{"compound": "ScIn4N5", "space_group": "I4/m", "method": "PBEsol", "remark": "doubtful", "orientationally averaged electronic relative permittivity ε_r,∞": 9.905, "mean long-wavelength refractive index": 3.147}